First-principles data

Task: estimate the ωB97M-V/SMD//B3LYP-D4 result for the aqueous Si(CH3)3-NHSiH3 + HF + H3O⁺ reaction (Si–N cleavage, SiCN cluster model) (3 additional explicit water molecules, 1 M preassociated etchant, direct pathway without adduct formation) (remark: this method missed its lab check; ωB97M-V's Si-N barriers are far below those from measured etch rates).
Answer: Δ‡G at 25 °C (greatest increase from the reactants or any preceding local minimum) 27.2 kJ/mol and log10 k (Eyring, per bond, k in s⁻¹, 25 °C, 1 M preassociated etchant) 8.0

Q: What does r2SCAN-D4/SMD//B3LYP-D4 give for the aqueous cleavage of the Si-C bond of SiF3-CH3 (a cluster model of a low-k organosilicate) by water (3 further explicit waters, in pure water, associative path) (remark: this method missed its lab check)?
A: The Δ‡G at 25 °C (greatest increase from the reactants or any preceding local minimum) is 134.0 kJ/mol and the base-10 logarithm of the per-bond Eyring rate (s⁻¹) in neat water at 25 °C is -10.7.

Q: What does ωB97M-V/C-PCM//B3LYP-D4 give for solution-phase Ge–H scission by HF (germanium model cluster GeH(GeH3)2–H, water as solvent) (1 further explicit water, etchant at 1 mol/L, direct path with no adduct) (remark: this method missed its lab check; ωB97M-V's barriers for Ge and SiGe are far above those from measured etch rates)?
A: The Δ‡G at 25 °C (greatest increase from the reactants or any preceding local minimum) is 177.0 kJ/mol and the log₁₀(k_TST/s⁻¹) per bond (25 °C, [etchant] = 1 M) is -18.2.

Q: What does r2SCAN-D4/SMD//B3LYP-D4 give for the aqueous oxidation of the Si-H bond of SiH(SiH3)2-H (a cluster model of silicon) by ClO⁻ (3 further explicit waters, etchant at 1 mol/L, an alternative to the lowest path found, one-step oxidation) (remark: this method missed its lab check)?
A: The Δ‡G at 25 °C (greatest increase from the reactants or any preceding local minimum) is 48.6 kJ/mol.

Q: What does r2SCAN-D4/SMD//B3LYP-D4 give for the aqueous cleavage of the Si-N bond of Si(NH2)2(OH)-N(SiH3)2 (a cluster model of silicon nitride) by water (helped by H3PO4) (3 further explicit waters, etchant at 1 mol/L, an alternative to the lowest path found, associative path) (remark: this method missed its lab check; ωB97M-V's Si-N barriers are far below those from measured etch rates)?
A: The Δ‡G at 25 °C (greatest increase from the reactants or any preceding local minimum) is 69.7 kJ/mol.

Q: What does PBE0-D3(BJ)/SMD//B3LYP-D4 give for the Si(OSiH3)(OH)2-OSiH3 + 2 HF reaction (aqueous, Si-O cleavage, SiO2 cluster model) (associative route in 1 M pre-associated etchant with 3 extra explicit solvent waters, an alternative to the lowest-lying route located) (remark: this method missed its lab check)?
A: The Δ‡G at 25 °C (greatest increase from the reactants or any preceding local minimum) is 69.5 kJ/mol.

Q: What does r2SCAN-D4/SMD//B3LYP-D4 give for the aqueous cleavage of the Si-As bond of Si(OH)3-AsH2 (a cluster model of arsenic-doped silicon) by water (extra explicit H2O: 3, medium: pure water, path: associative, not the lowest found) (remark: this method missed its lab check)?
A: The Δ‡G at 25 °C (greatest increase from the reactants or any preceding local minimum) is 64.8 kJ/mol.

Q: What does PBE0-D3(BJ)/SMD//B3LYP-D4 give for the aqueous cleavage of the Si-O bond of Si(OH)2-O in the ring Si(OH)2O(SiH2O)3 (a cluster model of SiO2) by HF (3 further explicit waters, etchant at 1 mol/L, associative path) (remark: this method missed its lab check)?
A: The Δ‡G at 25 °C (greatest increase from the reactants or any preceding local minimum) is 58.0 kJ/mol and the log₁₀(k_TST/s⁻¹) per bond (25 °C, [etchant] = 1 M) is 2.6.

Task: estimate the PBE0-D3(BJ)/SMD//B3LYP-D4 result for aqueous-phase scission of the tantalum–oxygen bond in TaO(OH)2-OTaO(OH)2 (a molecular model for Ta2O5) by the H2PO4⁻ ion (3 additional explicit water molecules, 1 M etchant, pathway in which the metal first binds the incoming group) (remark: this method missed its lab check; rough, as its top isn't a saddle; the metal has fewer neighbors than in many solids, so may react far more easily than its film; the metal may hold too few waters; ωB97M-V's barriers on metals are below measured ones; forms with a further bridge, which can be much lower, were left out).
Answer: Δ‡G at 25 °C (greatest increase from the reactants or any preceding local minimum) 47.5 kJ/mol and log₁₀(k_TST/s⁻¹) per bond (25 °C, [etchant] = 1 M) 4.5

Task: estimate the r2SCAN-D4/SMD//B3LYP-D4 result for B-N bond breaking by HF(aq) in SiBN modeled as a B(OH)2-NHSiH3 cluster (explicit solvation by 3 further H2O, 1 mol dm⁻³ etchant, by an associative mechanism) (remark: this method missed its lab check).
Answer: Δ‡G at 25 °C (greatest increase from the reactants or any preceding local minimum) 66.4 kJ/mol and log₁₀(k_TST/s⁻¹) per bond (25 °C, [etchant] = 1 M) 1.2

Q: What does PBE0-D3(BJ)/SMD//B3LYP-D4 give for the reaction in which Br2 in water oxidizes the indium–antimony bond of the InSb model cluster InCl2(H2O)-SbH2 (oxidation in a single elementary step, 1 molar etchant, 3 more waters included explicitly) (remark: this method missed its lab check; rough, as its top isn't a saddle; B3LYP-D4 and ωB97M-V disagree, so the saddle may be misplaced; the metal has fewer neighbors than in many solids, so may react far more easily than its film; the metal may hold too few waters; ωB97M-V's barriers on metals are below measured ones)?
A: The Δ‡G at 25 °C (greatest increase from the reactants or any preceding local minimum) is 16.2 kJ/mol and the log₁₀(k_TST/s⁻¹) per bond (25 °C, [etchant] = 1 M) is 10.0.

Task: estimate the r2SCAN-D4/SMD//B3LYP-D4 result for the aqueous cleavage of the B-N bond of B(OH)2-NHBH2 (a cluster model of boron nitride) by F⁻ (explicit solvation by 3 further H2O, 1 mol dm⁻³ etchant, by an associative mechanism) (remark: this method missed its lab check).
Answer: Δ‡G at 25 °C (greatest increase from the reactants or any preceding local minimum) 102.2 kJ/mol and log₁₀(k_TST/s⁻¹) per bond (25 °C, [etchant] = 1 M) -5.1

Q: What does LC-ωPBE-D3(BJ)/SMD//B3LYP-D4 give for the aqueous cleavage of the Si-O bond of Si(OH)F2-OSiH3 (a cluster model of SiO2) by F⁻ with NH4⁺ (3 further explicit waters, etchant at 1 mol/L, its parts already together, associative path) (remark: this method missed its lab check)?
A: The Δ‡G at 25 °C (greatest increase from the reactants or any preceding local minimum) is 54.2 kJ/mol and the log10 k (Eyring, per bond, k in s⁻¹, 25 °C, 1 M preassociated etchant) is 3.3.

Q: What does LC-ωPBE-D3(BJ)/SMD//B3LYP-D4 give for the aqueous-phase Cl2 oxidation of the SiH2(SiH3)-SiH3 cluster model of Si at its Si-Si bond (oxidation in a single elementary step, 1 molar etchant, 3 more waters included explicitly) (remark: this method missed its lab check)?
A: The Δ‡G at 25 °C (greatest increase from the reactants or any preceding local minimum) is 113.3 kJ/mol and the log₁₀(k_TST/s⁻¹) per bond (25 °C, [etchant] = 1 M) is -7.1.

Q: What does LC-ωPBE-D3(BJ)/SMD//B3LYP-D4 give for the aqueous cleavage of the Si-H bond of Si(OSiH3)3-H (a cluster model of silicon's native oxide) by HO2⁻ (keeping its O-O bond) (explicit solvation by 3 further H2O, 1 mol dm⁻³ etchant, by an associative mechanism) (remark: this method missed its lab check)?
A: The Δ‡G at 25 °C (greatest increase from the reactants or any preceding local minimum) is 51.4 kJ/mol and the log₁₀(k_TST/s⁻¹) per bond (25 °C, [etchant] = 1 M) is 3.8.

Q: What does ωB97M-V/SMD//B3LYP-D4 give for the Ge–H oxidation reaction between the germanium model cluster GeH(GeH3)F-H and H2O2 in water (reactants plus 3 explicit H2O, etchant conc. 1 M, multistep oxidative route) (remark: this method missed its lab check; probably too high, as this functional overestimates saddles with a long O-O bond; ωB97M-V's barriers for Ge and SiGe are far above those from measured etch rates)?
A: The Δ‡G at 25 °C (greatest increase from the reactants or any preceding local minimum) is 144.0 kJ/mol, the log₁₀(k_TST/s⁻¹) per bond (25 °C, [etchant] = 1 M) is -12.4 and the log10 of the bimolecular Eyring rate constant per bond (L mol⁻¹ s⁻¹, 25 °C, dilute limit) is -12.4.